Relaxed structures from a DFT study of Ti on In's site at the P core of the 30° Shockley partial in InP (F-43m)

They can include metastable forms and reference structures, such as a clean host or a free molecule. Learned potentials proposed many of the starting structures, and made any amorphous part.

The defect in the dipole's cell (In287P288Ti, net moment 1 μB), relaxed in r2SCAN:
576
Lattice="22.3452 -20.4671 0.9988 21.172 20.4671 -0.9253 0 0 16.707" pbc="T T T"
P 13.006 9.784 -0.409
In 27.548 7.217 -0.256
P 27.512 9.774 -0.256
In 15.434 10.629 -0.277
In 29.906 10.642 -0.34
P 17.891 6.382 -0.23
P 25.141 6.372 -0.196
In 20.311 7.224 -0.194
P 20.284 9.78 -0.207
In 22.698 10.627 -0.203
P 15.467 13.19 -0.25
P 22.701 13.184 -0.161
In 17.892 14.042 -0.171
In 25.108 14.036 -0.196
In 25.216 3.816 -0.137
P 17.967 16.599 -0.076
P 25.136 16.592 -0.112
In 20.391 17.469 -0.054
In 15.791 0.42 0.013
In 22.935 0.412 0.021
In 27.997 -2.981 0.233
In 13.533 -3.026 0.301
P 30.53 -7.231 0.39
P 32.976 -3.742 0.368
In 11.172 -6.563 0.486
In 32.95 -6.322 0.482
P 11.214 -4.047 0.501
P 8.735 -7.283 0.624
In 6.352 -3.003 0.745
In 35.417 -2.927 0.849
P 6.425 -0.441 0.872
In 4.084 0.466 0.989
P 42.968 -0.44 1.102
In 40.572 0.425 1.169
P 4.415 3.002 1.245
P 35.621 -0.395 1.281
In 6.868 3.828 1.304
P 6.926 6.385 1.417
In 35.926 3.886 1.52
P 35.969 6.438 1.56
In 9.369 7.188 1.604
P 9.976 -0.636 1.671
P 11.899 2.917 1.715
P 33.521 3.127 1.69
In 31.145 7.286 1.703
P 31.129 9.833 1.732
In 11.796 10.67 1.661
In 14.306 3.827 1.841
P 14.246 6.383 1.761
P 28.761 6.385 1.827
In 16.671 7.229 1.849
P 16.655 9.786 1.822
In 26.31 10.623 1.84
In 28.825 3.824 1.887
P 21.522 6.374 1.902
In 23.934 7.22 1.892
P 23.902 9.777 1.883
In 19.075 10.633 1.88
P 19.094 13.191 1.92
P 26.303 13.18 1.878
In 21.509 14.045 1.936
P 31.263 -0.454 1.978
P 19.177 2.974 1.95
P 26.425 2.968 1.956
In 21.592 3.818 1.966
P 21.57 16.603 2.031
In 23.981 17.469 2.003
P 24.171 -0.443 2.107
In 12.252 0.402 2.121
In 19.321 0.423 2.119
In 26.573 0.413 2.069
P 16.913 -0.429 2.162
P 19.532 -17.482 2.3
In 21.938 -16.619 2.252
P 22.007 -14.061 2.337
In 24.422 -13.211 2.341
In 21.994 -6.392 2.339
P 21.926 -3.837 2.262
In 17.094 -2.981 2.297
In 24.34 -2.993 2.269
In 33.509 0.66 2.332
In 17.199 -13.191 2.4
P 24.445 -10.651 2.372
P 17.2 -10.636 2.429
In 19.609 -9.793 2.377
In 26.866 -9.808 2.415
P 19.582 -7.237 2.36
P 26.856 -7.249 2.384
In 14.748 -6.402 2.449
P 14.701 -3.844 2.41
P 29.232 -3.84 2.355
In 31.653 -2.952 2.392
In 29.279 -6.397 2.458
In 9.955 -3.106 2.49
P 31.732 -10.699 2.554
In 12.373 -9.817 2.568
P 12.353 -7.266 2.611
P 34.164 -7.221 2.598
In 7.531 -6.44 2.722
In 36.599 -6.4 2.827
P 7.554 -3.889 2.785
In 7.833 0.427 2.825
P 36.66 -3.84 2.919
In 39.107 -3.008 3.018
P 2.989 -0.438 3.097
P 39.373 -0.459 3.238
In 0.597 0.435 3.16
In 36.982 0.374 3.351
P 8.138 2.93 3.381
P 37.099 2.96 3.572
In 10.596 3.721 3.743
P 10.588 6.305 3.723
In 34.773 7.269 3.666
In 32.379 3.985 3.806
P 32.343 6.515 3.796
In 13.003 7.214 3.831
P 13.007 9.787 3.77
In 29.925 10.656 3.833
P 17.888 6.375 3.95
In 27.555 7.234 3.917
P 27.524 9.791 3.919
In 15.433 10.638 3.901
P 15.457 13.201 3.928
P 15.527 2.972 3.968
P 30.034 2.966 3.963
In 17.953 3.819 4.026
In 25.215 3.82 4.036
P 25.15 6.377 3.977
In 20.308 7.222 3.985
P 20.287 9.78 3.969
In 22.701 10.632 3.975
P 22.715 13.192 4.014
In 17.883 14.043 4.01
In 25.124 14.05 3.981
In 30.121 0.386 4.105
P 22.811 2.969 4.061
P 17.947 16.6 4.113
P 25.19 16.612 4.065
In 20.367 17.465 4.127
P 27.729 -0.453 4.195
P 20.566 -0.437 4.195
In 15.665 0.426 4.234
In 22.964 0.417 4.182
P 23.136 -17.474 4.337
In 25.556 -16.613 4.34
In 20.715 -2.988 4.344
In 18.318 -16.627 4.397
P 25.632 -14.056 4.433
In 20.796 -13.208 4.431
P 23.206 -7.243 4.436
P 18.312 -3.838 4.379
P 25.562 -3.847 4.377
In 27.982 -2.995 4.417
P 13.23 -0.432 4.36
P 18.388 -14.063 4.476
In 28.058 -13.211 4.497
P 20.811 -10.648 4.464
P 28.094 -10.649 4.514
In 15.999 -9.796 4.529
In 23.226 -9.8 4.457
P 15.971 -7.243 4.521
In 18.374 -6.393 4.45
In 25.627 -6.402 4.461
P 32.991 -3.73 4.541
In 13.476 -2.983 4.481
P 13.6 -10.654 4.624
In 30.523 -9.803 4.622
P 30.536 -7.229 4.564
In 11.114 -6.359 4.676
In 32.954 -6.314 4.657
P 11.058 -3.767 4.697
P 8.733 -7.257 4.8
In 6.433 -3.001 4.915
In 35.458 -2.97 5.02
P 6.738 -0.441 5.01
In 4.295 0.428 5.141
In 33.595 0.653 5.132
P 42.89 -0.442 5.29
In 40.498 0.428 5.371
P 4.448 2.983 5.413
P 35.842 -0.471 5.484
In 6.885 3.819 5.464
P 6.935 6.38 5.583
In 35.953 3.896 5.678
P 35.977 6.445 5.742
In 9.367 7.205 5.78
In 11.797 10.676 5.837
P 11.843 2.887 5.926
P 33.565 3.105 5.863
P 14.231 6.362 5.943
In 31.138 7.296 5.902
P 31.127 9.84 5.914
In 14.275 3.797 6.031
In 28.813 3.829 6.029
P 28.756 6.389 6
In 16.659 7.218 6.025
P 16.65 9.779 5.996
In 26.311 10.619 6.017
P 19.19 2.976 6.126
P 26.415 2.968 6.129
In 21.602 3.821 6.142
P 21.527 6.376 6.078
In 23.939 7.22 6.066
P 23.903 9.776 6.059
In 19.072 10.627 6.055
P 19.096 13.186 6.092
P 26.299 13.174 6.061
In 21.51 14.044 6.108
P 31.469 -0.382 6.18
P 21.575 16.603 6.195
In 23.984 17.478 6.162
P 16.968 -0.435 6.281
P 24.139 -0.446 6.297
In 19.362 0.426 6.266
In 26.532 0.413 6.269
In 21.924 -16.616 6.429
P 21.92 -3.837 6.448
P 19.515 -17.479 6.476
P 22.002 -14.057 6.513
In 24.416 -13.2 6.518
P 24.447 -10.642 6.547
P 19.578 -7.234 6.545
In 21.99 -6.393 6.521
P 14.707 -3.853 6.543
P 29.26 -3.818 6.527
In 17.099 -2.987 6.457
In 24.334 -2.995 6.45
In 17.206 -13.185 6.577
P 17.2 -10.629 6.616
In 19.609 -9.79 6.558
In 26.87 -9.797 6.594
P 26.867 -7.237 6.559
In 14.756 -6.408 6.61
In 29.292 -6.381 6.632
In 31.682 -2.907 6.568
In 12.109 0.404 6.564
P 31.731 -10.687 6.732
In 12.374 -9.825 6.705
P 12.359 -7.276 6.702
P 34.163 -7.217 6.775
In 7.527 -6.452 6.91
In 9.928 -3.1 6.925
In 36.597 -6.401 7.017
P 7.53 -3.904 7.004
P 36.649 -3.844 7.127
In 39.088 -2.992 7.208
P 3.009 -0.427 7.194
In 7.686 0.447 7.24
In 0.612 0.436 7.28
P 39.316 -0.44 7.462
In 36.922 0.453 7.605
P 8.092 2.967 7.582
P 9.939 -0.626 7.75
P 37.101 3.009 7.762
In 34.761 7.282 7.843
In 10.561 3.745 7.942
P 10.577 6.323 7.903
P 13.007 9.792 7.946
In 32.365 3.903 7.954
P 32.352 6.458 7.963
In 12.998 7.22 8.008
In 29.908 10.641 8.015
P 15.556 2.978 8.14
P 29.998 3 8.128
P 17.896 6.39 8.124
In 27.549 7.217 8.098
P 20.286 9.783 8.147
P 27.513 9.774 8.098
In 15.436 10.633 8.078
P 15.468 13.194 8.105
In 30.175 0.452 8.209
P 22.81 2.966 8.243
In 17.969 3.838 8.196
In 25.217 3.816 8.217
P 25.142 6.372 8.158
In 20.315 7.228 8.161
In 22.699 10.629 8.152
P 22.701 13.185 8.193
In 17.893 14.044 8.183
In 25.106 14.035 8.158
P 25.133 16.591 8.243
P 27.781 -0.436 8.34
P 17.967 16.601 8.278
In 20.391 17.47 8.301
P 20.53 -0.432 8.394
In 15.861 0.445 8.388
In 22.936 0.413 8.376
P 23.14 -17.474 8.502
In 25.561 -16.613 8.499
In 20.699 -2.984 8.524
P 13.523 -0.475 8.502
In 18.331 -16.618 8.583
P 25.633 -14.056 8.599
In 20.801 -13.205 8.61
P 20.819 -10.646 8.641
In 23.232 -9.797 8.635
P 23.215 -7.24 8.611
In 18.36 -6.387 8.631
In 25.634 -6.395 8.636
P 18.29 -3.829 8.563
P 25.575 -3.838 8.55
In 27.996 -2.981 8.586
P 18.393 -14.056 8.654
In 28.061 -13.22 8.666
P 28.093 -10.655 8.689
In 15.982 -9.786 8.71
P 15.949 -7.227 8.711
P 30.531 -7.228 8.742
P 32.977 -3.74 8.721
In 13.549 -3.03 8.658
P 13.574 -10.627 8.803
In 30.519 -9.801 8.8
In 11.177 -6.567 8.842
In 32.951 -6.32 8.835
P 11.228 -4.051 8.855
P 8.738 -7.284 8.977
In 6.349 -3.005 9.098
In 35.418 -2.926 9.203
P 6.4 -0.442 9.236
In 4.065 0.47 9.352
P 42.967 -0.439 9.458
In 40.572 0.425 9.523
P 35.622 -0.394 9.634
P 4.408 3.005 9.6
In 6.858 3.836 9.659
P 6.922 6.392 9.772
In 35.927 3.886 9.873
P 35.969 6.438 9.913
P 9.986 -0.636 9.994
P 33.522 3.127 10.043
In 9.359 7.21 9.963
In 11.797 10.674 10.016
P 11.895 2.922 10.075
P 14.246 6.386 10.113
In 31.146 7.287 10.058
P 31.13 9.835 10.087
In 14.303 3.83 10.194
In 28.826 3.825 10.241
P 28.762 6.386 10.181
In 16.671 7.231 10.203
In 23.936 7.222 10.246
P 16.655 9.788 10.176
P 23.904 9.779 10.237
In 19.076 10.634 10.234
In 26.312 10.626 10.194
P 26.307 13.182 10.231
P 31.263 -0.454 10.331
P 19.181 2.977 10.306
P 26.426 2.968 10.31
In 21.595 3.821 10.321
P 21.524 6.376 10.256
P 19.094 13.192 10.274
In 21.509 14.046 10.291
In 26.574 0.413 10.423
P 21.57 16.604 10.385
In 23.981 17.47 10.358
P 16.937 -0.422 10.544
P 24.172 -0.442 10.461
In 12.254 0.412 10.518
In 19.34 0.427 10.489
In 21.937 -16.618 10.605
P 21.927 -3.837 10.616
In 24.341 -2.993 10.622
P 19.531 -17.482 10.653
P 22.007 -14.06 10.69
In 24.422 -13.21 10.695
P 24.446 -10.651 10.725
In 19.61 -9.793 10.73
P 19.583 -7.237 10.713
P 26.857 -7.248 10.737
In 21.995 -6.392 10.693
P 29.232 -3.839 10.708
In 17.099 -2.975 10.657
In 31.653 -2.951 10.746
In 33.509 0.66 10.685
In 17.2 -13.191 10.753
P 17.201 -10.636 10.782
In 26.867 -9.807 10.769
In 14.747 -6.387 10.813
In 29.279 -6.396 10.812
P 14.699 -3.824 10.785
In 9.965 -3.1 10.838
P 31.729 -10.683 10.911
In 12.375 -9.816 10.924
P 12.356 -7.265 10.968
P 34.165 -7.218 10.952
In 7.534 -6.436 11.074
P 7.563 -3.885 11.134
In 36.6 -6.398 11.181
In 7.835 0.431 11.164
P 36.66 -3.839 11.273
In 39.107 -3.007 11.373
P 2.984 -0.438 11.461
In 0.593 0.436 11.519
P 39.374 -0.458 11.593
In 36.982 0.374 11.705
P 8.136 2.934 11.728
P 37.099 2.959 11.926
In 34.774 7.269 12.02
In 10.59 3.737 12.095
P 10.584 6.316 12.073
P 32.344 6.515 12.15
P 13.007 9.786 12.124
In 32.379 3.986 12.159
In 13.002 7.213 12.184
In 29.926 10.661 12.188
P 15.522 2.973 12.32
P 30.035 2.967 12.317
P 17.887 6.374 12.303
P 25.151 6.379 12.332
In 20.308 7.222 12.339
In 27.556 7.237 12.271
P 20.287 9.78 12.323
P 27.525 9.794 12.273
In 15.432 10.637 12.255
In 22.702 10.633 12.329
P 15.457 13.2 12.282
In 25.128 14.052 12.334
P 22.813 2.97 12.416
In 17.951 3.818 12.38
In 25.217 3.822 12.39
P 22.718 13.193 12.368
In 17.882 14.042 12.365
P 25.197 16.614 12.417
P 27.731 -0.453 12.549
In 22.972 0.418 12.541
In 30.122 0.387 12.459
P 17.947 16.6 12.468
In 20.367 17.465 12.482
P 20.576 -0.437 12.561
In 15.647 0.428 12.597
P 23.133 -17.473 12.691
In 25.553 -16.612 12.696
P 18.316 -3.84 12.735
P 25.563 -3.847 12.73
In 20.718 -2.989 12.7
In 18.318 -16.628 12.751
P 18.389 -14.064 12.828
P 25.63 -14.055 12.788
In 20.796 -13.209 12.784
P 20.813 -10.648 12.817
In 23.227 -9.801 12.81
P 23.207 -7.243 12.789
In 18.377 -6.394 12.804
In 25.627 -6.402 12.815
In 27.983 -2.995 12.771
P 13.181 -0.376 12.804
In 28.055 -13.209 12.854
P 28.092 -10.647 12.87
In 16 -9.796 12.882
P 15.973 -7.243 12.877
P 30.534 -7.224 12.92
P 32.991 -3.729 12.895
In 13.469 -2.946 12.857
P 13.601 -10.654 12.979
In 30.521 -9.798 12.982
In 11.116 -6.352 13.03
In 32.954 -6.313 13.011
P 11.061 -3.76 13.048
P 8.735 -7.252 13.154
In 6.441 -2.997 13.265
In 35.458 -2.969 13.374
P 6.755 -0.439 13.359
In 4.308 0.427 13.496
In 33.595 0.652 13.485
P 42.888 -0.442 13.648
In 40.497 0.429 13.727
P 35.842 -0.471 13.837
P 4.448 2.982 13.766
In 6.886 3.813 13.816
P 6.935 6.376 13.937
In 35.953 3.895 14.032
P 35.977 6.444 14.096
In 9.367 7.201 14.136
P 11.84 2.802 14.236
P 33.565 3.104 14.216
In 11.796 10.673 14.191
P 14.225 6.345 14.294
In 31.139 7.297 14.255
P 16.647 9.771 14.349
P 31.127 9.841 14.268
In 14.261 3.776 14.387
In 28.813 3.83 14.383
P 21.527 6.376 14.431
P 28.756 6.39 14.353
In 16.653 7.208 14.378
In 23.939 7.222 14.42
P 23.906 9.779 14.413
In 19.069 10.623 14.409
In 26.314 10.626 14.37
P 19.095 13.183 14.445
P 26.308 13.183 14.414
P 31.47 -0.383 14.534
P 19.188 2.975 14.479
P 26.416 2.969 14.483
In 21.6 3.821 14.496
In 21.51 14.043 14.461
P 21.578 16.602 14.548
In 23.988 17.477 14.514
P 16.959 -0.439 14.635
In 19.354 0.425 14.622
In 26.536 0.414 14.624
P 24.145 -0.446 14.654
P 19.514 -17.479 14.83
In 21.924 -16.616 14.785
P 21.924 -3.839 14.802
In 17.098 -2.99 14.81
In 24.337 -2.996 14.804
P 22.001 -14.057 14.868
In 17.206 -13.188 14.93
In 24.415 -13.2 14.873
P 24.446 -10.642 14.902
In 19.611 -9.792 14.912
In 26.869 -9.798 14.949
P 19.58 -7.236 14.898
P 26.866 -7.237 14.914
In 21.993 -6.394 14.874
P 14.705 -3.852 14.899
P 29.26 -3.817 14.882
In 31.682 -2.907 14.922
Ti 12.032 0.422 14.893
P 17.202 -10.633 14.967
In 14.755 -6.408 14.962
In 29.291 -6.38 14.988
P 31.731 -10.691 15.088
In 12.374 -9.823 15.059
P 12.358 -7.274 15.056
P 34.162 -7.219 15.129
In 7.537 -6.435 15.263
In 9.945 -3.059 15.271
In 36.596 -6.402 15.371
P 7.548 -3.883 15.357
P 36.648 -3.845 15.481
P 3.014 -0.428 15.545
In 39.087 -2.993 15.562
In 0.617 0.436 15.634
In 7.74 0.427 15.585
P 39.314 -0.441 15.816
P 8.096 2.955 15.929
In 36.921 0.453 15.959
P 10.044 -0.579 16.122
P 37.1 3.009 16.116
P 10.586 6.291 16.245
In 34.76 7.281 16.196
In 10.575 3.703 16.275
In 32.365 3.902 16.307
P 32.352 6.457 16.316
In 12.999 7.211 16.359
P 15.547 2.965 16.493
P 29.998 3 16.482
In 17.96 3.828 16.549
In 30.177 0.452 16.563
P 22.809 2.966 16.596
P 13.422 -0.478 16.718
P 20.529 -0.434 16.744
P 27.783 -0.436 16.696
P 23.142 -17.474 16.856
In 18.331 -16.618 16.937
In 25.564 -16.615 16.854
P 18.292 -3.833 16.914
P 25.576 -3.839 16.905
In 20.699 -2.986 16.877
P 18.393 -14.057 17.009
P 25.634 -14.058 16.953
In 20.8 -13.205 16.965
In 28.062 -13.223 17.019
P 28.093 -10.658 17.043
P 20.818 -10.646 16.995
In 23.231 -9.798 16.99
P 23.215 -7.24 16.966
In 18.362 -6.39 16.983
In 25.634 -6.395 16.99
In 15.983 -9.793 17.06
P 15.953 -7.235 17.056
P 13.574 -10.628 17.156
In 30.52 -9.805 17.156
